DFT results

r2SCAN predicts that a neutral carbon-site vacancy in hexagonal Nb<sub>4</sub>GaC<sub>2</sub>P [P-6m2] (supercell size: 32 atoms) has an average nearest-neighbor outward relaxation at the defect site of 0.006 angstrom and a maximum displacement of a host atom from its unrelaxed position of 0.036 angstrom. HSE06 gives a (11-20)-oriented surface of trigonal HfZr<sub>3</sub>Sb<sub>2</sub>P<sub>2</sub> [P3m1] (7.6 Å thick film) a workfunction of 3.99 eV. HSE06 predicts that a neutral Ge vacancy (5-fold site) in LaIr2Ge2 [P4/nmm] (30-atom cell, from the pure elements) (remark: doubtful: it includes the strain energy of another functional's geometry) has a formation energy of 3.89 eV. MS-PBEl gives neutral antisite ruthenium on the tantalum sublattice in tetragonal LaTa<sub>2</sub>Ru<sub>3</sub> [P4/mmm] (supercell size: 24 atoms) a mean density of states in a window of roughly ±0.4 eV centred on E<sub>F</sub> of 0.696 states/eV per atom. LDA gives La3Ni4Ga2 [C2/m] a mean density of states in a window of roughly ±0.4 eV centred on E<sub>F</sub> of 0.800 states/eV per atom. PBEsol predicts that a neutral hafnium-site vacancy (site 4 of 5) in tetragonal Hf<sub>12</sub>Al<sub>3</sub>Sn [P4/mmm] (supercell size: 32 atoms, reference: pure elements) has a formation energy of 2.44 eV. PBEsol predicts that a neutral cobalt-site vacancy (site 3 of 6) in monoclinic Ta<sub>2</sub>NbMoCo<sub>12</sub> [C2] (supercell size: 32 atoms) has an average nearest-neighbor outward relaxation at the defect site of -0.016 angstrom and a maximum displacement of a host atom from its unrelaxed position of 0.097 angstrom. LDA predicts that a (10-10)-oriented surface of hexagonal NiWP<sub>2</sub> [P6<sub>3</sub>/mmc] (8.6 Å thick film) (remark: doubtful: it includes the strain energy of another functional's geometry) has a surface energy γ of 2.25 J m⁻². HSE12s predicts that a (110)-oriented surface of cubic MgAgP [F-43m] (8.6 Å thick film) (remark: doubtful: it includes the strain energy of another functional's geometry) has a surface energy γ of 0.70 J m⁻². LDA predicts that a (101)-oriented surface of tetragonal Hf<sub>8</sub>Al [I4/mmm] (7.8 Å thick film) has a mean density of states in a window of roughly ±0.2 eV centred on E<sub>F</sub> of 1.137 states/eV per atom. HSE06 predicts that a (100)-oriented surface of orthorhombic YNiAl<sub>2</sub> [Cmmm] (10.4 Å thick film) has a mean density of states in a window of roughly ±0.2 eV centred on E<sub>F</sub> of 0.614 states/eV per atom. PBEsol gives substitutional phosphorus on the zinc site in ZnTe (1-in-16 replacement) (remark: doubtful: the cell's symmetry or starting geometry may have kept it from a lower structure) a substitution energy E<sub>sub</sub> of 3.24 eV. HSE12 predicts that a (10-10)-oriented surface of rhombohedral YScN<sub>2</sub> [R-3m] (3.8 Å thick film) has an E<sub>vac</sub> − E<sub>CBM</sub> of 1.55 eV. HSE06 gives a (110)-oriented surface of tetragonal NbWO<sub>4</sub> [I4<sub>1</sub>md] (9.8 Å thick film) (remark: doubtful) a calculated VBM–CBM gap of 0.32 eV. SevenNet-0 (machine-learned potential) predicts that Mo3As [Pm-3n] has a compression modulus of 223 GPa. In experiments on Al0.5In0.5N (alloy, wurtzite, P63mc), the optical gap is 2.56 eV (film, sputtered on sapphire, degenerate n-type 10^20-10^21 cm-3, Burstein-Moss shifted). GW (G0W0 from r2SCAN) gives neutral antisite aluminum on the indium sublattice in trigonal InAlN<sub>2</sub> [P3m1] (supercell size: 36 atoms) a calculated maximum bandgap in the neighbourhood of the Fermi energy of 2.210 eV and a calculated gap between the highest occupied and lowest unoccupied levels of 2.210 eV.